Simulation summary

When Co2BaN2 (#140) is calculated with r²SCAN, the formation energy is -0.37 eV per atom.
When SnCa2S4 (#65) is calculated with the RPA on formation and cohesion (on r2SCAN's orbitals), the cohesive energy by the RPA is 4.08 eV per atom.
We ran derived from r2SCAN and from AFQMC on cohesion (with the RPA's size correction) on α-Al2O3 and found that its cohesive energy per volume by AFQMC is 0.761 eV/Å³.
We ran r²SCAN on MoGa2O6 (#5) and found that its density is 5.69 g/cm³, its energy above competing phases is 46 meV/atom and its cohesive energy is 5.19 eV/atom.
We ran r²SCAN on Na3MoN3 (Cmc21) and found that its formation energy is -0.54 eV per atom.
When AlTi3P4 (#166) is calculated with r2SCAN+rVV10, the net magnetic moment is 0.00 μB per atom.
We ran r²SCAN on CuTa2B2 (#12) and found that its volume is 11.3 Å³ per atom.
When PtNiY (#74) is calculated with r²SCAN, the bulk modulus is 155 GPa.
We ran r²SCAN on RaGeF6 (#216) and found that its density is 4.85 g/cm³, its energy above competing phases is 60 meV/atom and its cohesive energy is 4.62 eV/atom.
When YGd4CaKO5Cl6 (#143) is calculated with r²SCAN, the formation energy is -3.08 eV per atom.
We ran r²SCAN on In4FeSi5 (#194) and found that its formation energy is 0.16 eV per atom.
We ran r²SCAN on SrSnNbN3 (P-3m1) (remark: the magnetic order is undecided) and found that its largest atomic moment is 0.06 μB, its magnetisation is 0.01 T and its size of the spin polarisation at Fermi level is 37 %.
When ordered In0.5Al0.5F2 (#127) is calculated with r2SCAN+rVV10, the shear modulus is 23 GPa and the Young's modulus is 62 GPa.
When CPN3 (#143) is calculated with r2SCAN+rVV10 (remark: the magnetic order is undecided), the net magnetic moment is 0.03 μB per atom.
We ran r²SCAN on Li3BaHoO4 (Pc) and found that its formation energy is -2.64 eV per atom.
When Cr9Te (#123) is calculated with r2SCAN+rVV10, the formation energy is 0.16 eV per atom.